Simulation summary

## As1 O7 P1 Zn2 [Cm]
r²SCAN results
remark: has imaginary modes
electronic contribution to the dielectric constant: 3.23
optical index n: 1.80
refractive index anisotropy (Δn): 0.033
reflectance R (hν < Eg): 0.081
electronic contribution to the polarizability: 12.8 Å³ per formula unit
maximum polar LO phonon wavenumber: 1193 cm-1

## O1 S4 Sr5 [I4]
r2SCAN and r2SCAN+rVV10 results
electronic contribution to the dielectric constant: 4.19
ε_ionic: 9.16
optical index n: 2.05
refractive index anisotropy (Δn): 0.002
reflectance R (hν < Eg): 0.118
electronic contribution to the polarizability: 31.2 Å³ per formula unit

## Ga1 P1 Se3 Te1 [P1]
r2SCAN and r2SCAN+rVV10 results
electronic contribution to the dielectric constant: 7.59
ε_ionic: 2.89
optical index n: 2.75
refractive index anisotropy (Δn): 0.158
reflectance R (hν < Eg): 0.218
electronic contribution to the polarizability: 27.2 Å³ per formula unit

## Al7 Te10 [R32]
HSE results
electronic contribution to the dielectric constant: 6.88
optical index n: 2.62
refractive index anisotropy (Δn): 0.072
reflectance R (hν < Eg): 0.201
electronic contribution to the polarizability: 86.4 Å³ per formula unit